{"compound": "InGaZnO4 in the amorphous state", "system": "O atom (bonded to 1 In, 1 Ga and 1 Zn; 2.46 Å from the defect) at interstitial H (charge -1; as H on metal; nearest metals Ga at 1.5 Å, Zn at 2.3 Å, Ga at 2.5 Å, Ga at 2.9 Å and Zn at 3.0 Å)", "method": "r2SCAN", "remark": "such values missed their lab check; a learned potential made the glass; the structure isn't a minimum in HSE06; usually not the lowest form at this charge", "C_Q(¹⁷O) [MHz]": 5.17, "quadrupole asymmetry parameter η": 0.12}
{"compound": "amorphous 2:1:1 indium-gallium-zinc oxide", "system": "O atom (bonded to 1 In, 1 Ga and 1 Zn; 2.75 Å from the defect) at interstitial H (charge +1; as a hydroxyl; nearest metals In at 2.6 Å, Ga at 2.6 Å, In at 2.7 Å, Ga at 2.8 Å and In at 2.8 Å)", "method": "r2SCAN", "remark": "such values missed their lab check; a learned potential made the glass", "C_Q(¹⁷O) [MHz]": 5.24, "quadrupole asymmetry parameter η": 0.62}
{"compound": "amorphous In-Ga-Zn oxide (In:Ga:Zn = 1:4:1)", "system": "O atom (bonded to 3 Ga; 3.01 Å from the defect) at interstitial H (charge +1; as a hydroxyl; nearest metals Ga at 2.5 Å, Zn at 2.5 Å, In at 3.0 Å, Ga at 3.4 Å and In at 3.4 Å)", "method": "HSE06 on r2SCAN geometries", "remark": "such values missed their lab check; a learned potential made the glass; the sign means little, as η is near 1", "C_Q(¹⁷O) [MHz]": 2.74}
{"compound": "Ga-Zn-O in the amorphous phase (Ga:Zn at. ratio 1:1)", "system": "O atom (bonded to 3 Ga and 1 Zn at 1.89 to 2.01 Å), pristine structure from quench run 2", "method": "HSE06 on r2SCAN geometries", "remark": "such values missed their lab check; a learned potential made the glass", "C_Q(¹⁷O) [MHz]": 2.83}
{"compound": "amorphous Ga-Zn oxide (Ga:Zn = 2:1)", "system": "O atom (bonded to 3 Ga; 2.83 Å from the defect) at interstitial H (charge -1; as H on metal; nearest metals Ga at 1.6 Å, Zn at 1.8 Å, Ga at 2.9 Å, Ga at 3.2 Å and Zn at 3.2 Å)", "method": "r2SCAN", "remark": "such values missed their lab check; a learned potential made the glass; usually not the lowest form at this charge; includes a lasting rearrangement of the glass", "C_Q(¹⁷O) [MHz]": 6.14, "quadrupole asymmetry parameter η": 0.20}
{"compound": "amorphous In-Ga-Zn oxide (In:Ga:Zn = 1:3:6)", "system": "O atom (bonded to 1 In, 1 Ga and 2 Zn; 2.54 Å from the defect) at interstitial H (charge -1; as H on metal; nearest metals Ga at 1.6 Å, Ga at 2.3 Å, Zn at 2.6 Å, Zn at 3.1 Å and Zn at 3.3 Å)", "method": "HSE06 on r2SCAN geometries", "remark": "such values missed their lab check; a learned potential made the glass; usually not the lowest form at this charge; the sign means little, as η is near 1", "C_Q(¹⁷O) [MHz]": -2.22}
{"compound": "In-Zn-O in the amorphous phase (In:Zn at. ratio 1:3)", "system": "O atom (bonded to 1 In and 4 Zn; 2.73 Å from the defect) at interstitial H (charge -1; as H on metal; nearest metals Zn at 1.7 Å, Zn at 1.7 Å, Zn at 2.9 Å, In at 2.9 Å and Zn at 3.1 Å)", "method": "r2SCAN", "remark": "such values missed their lab check; a learned potential made the glass; usually not the lowest form at this charge", "C_Q(¹⁷O) [MHz]": 1.30, "quadrupole asymmetry parameter η": 0.76}
{"compound": "amorphous Ga-Zn oxide (Ga:Zn = 5:1)", "system": "O atom (bonded to 2 Ga and 1 Zn; 3.90 Å from the defect) at an O vacancy holding one H (charge -1; as H on metal; the missing O was bonded to 3 Ga; nearest metals Ga at 1.6 Å, Ga at 1.8 Å, Ga at 2.1 Å, Ga at 3.4 Å and Ga at 3.4 Å)", "method": "LAK on r2SCAN geometries", "remark": "such values missed their lab check; a learned potential made the glass; metals trap two of the electrons, and in HSE06 such forms are almost never as stable as charge +1; the sign means little, as η is near 1", "C_Q(¹⁷O) [MHz]": 5.16}
{"compound": "amorphous 4:1:1 indium-gallium-zinc oxide", "system": "O atom (bonded to 3 In and 1 Zn; 2.99 Å from the defect) at an O vacancy holding two H (charge 0; as two H on metals; the missing O was bonded to 2 In, 1 Ga and 1 Zn; nearest metals Ga at 2.0 Å, In at 2.4 Å, Zn at 2.4 Å, In at 2.5 Å and In at 3.2 Å)", "method": "r2SCAN", "remark": "such values missed their lab check; a learned potential made the glass", "C_Q(¹⁷O) [MHz]": -2.05, "quadrupole asymmetry parameter η": 0.49}
{"compound": "amorphous 3:1:2 indium-gallium-zinc oxide", "system": "O atom (bonded to 3 In; 3.33 Å from the defect) at interstitial H (charge +1; as a hydroxyl; nearest metals In at 2.6 Å, In at 2.7 Å, Ga at 2.9 Å, In at 3.0 Å and Ga at 3.1 Å)", "method": "LAK on r2SCAN geometries", "remark": "such values missed their lab check; a learned potential made the glass", "C_Q(¹⁷O) [MHz]": 5.70}
{"compound": "amorphous 4:2:3 indium-gallium-zinc oxide", "system": "O atom (bonded to 3 In and 1 Zn; 2.65 Å from the defect) at interstitial H (charge -1; as H on metal; nearest metals Zn at 1.6 Å, In at 1.9 Å, In at 2.4 Å, In at 3.1 Å and In at 3.2 Å)", "method": "LAK on r2SCAN geometries", "remark": "such values missed their lab check; a learned potential made the glass; usually not the lowest form at this charge; includes a lasting rearrangement of the glass", "C_Q(¹⁷O) [MHz]": -1.95}
{"compound": "In-Ga-O in the amorphous phase (In:Ga at. ratio 1:1)", "system": "O atom (bonded to 2 In and 2 Ga at 1.86 to 2.53 Å), pristine structure from quench run 4", "method": "LAK on r2SCAN geometries", "remark": "such values missed their lab check; a learned potential made the glass", "C_Q(¹⁷O) [MHz]": 3.82}
{"compound": "amorphous 10:1:1 indium-gallium-zinc oxide", "system": "O atom (bonded to 3 In and 1 Ga; 2.47 Å from the defect) at interstitial H (charge +1; as a hydroxyl; nearest metals In at 2.5 Å, In at 2.6 Å, In at 2.7 Å, In at 2.9 Å and In at 3.1 Å)", "method": "r2SCAN", "remark": "such values missed their lab check; a learned potential made the glass; includes a lasting rearrangement of the glass", "C_Q(¹⁷O) [MHz]": 2.69, "quadrupole asymmetry parameter η": 0.64}
{"compound": "In-Zn-O in the amorphous phase (In:Zn at. ratio 1:2)", "system": "O atom (bonded to 3 In and 1 Zn at 2.01 to 2.24 Å), pristine structure from quench run 2", "method": "LAK on r2SCAN geometries", "remark": "such values missed their lab check; a learned potential made the glass", "C_Q(¹⁷O) [MHz]": 3.02}
{"compound": "amorphous Ga2O3", "system": "O atom (bonded to 4 Ga; 3.26 Å from the defect) at an O vacancy (charge 0; the missing O was bonded to 2 Ga; nearest metals Ga at 1.3 Å, Ga at 1.6 Å, Ga at 3.0 Å, Ga at 3.5 Å and Ga at 3.7 Å)", "method": "HSE06 on r2SCAN geometries", "remark": "such values missed their lab check; a learned potential made the glass; includes a lasting rearrangement of the glass", "C_Q(¹⁷O) [MHz]": -4.49}
{"compound": "amorphous 3:1:1 indium-gallium-zinc oxide", "system": "O atom (bonded to 1 In and 2 Ga at 1.83 to 2.14 Å), pristine structure from quench run 2", "method": "r2SCAN", "remark": "such values missed their lab check; a learned potential made the glass", "C_Q(¹⁷O) [MHz]": 4.66, "quadrupole asymmetry parameter η": 0.53}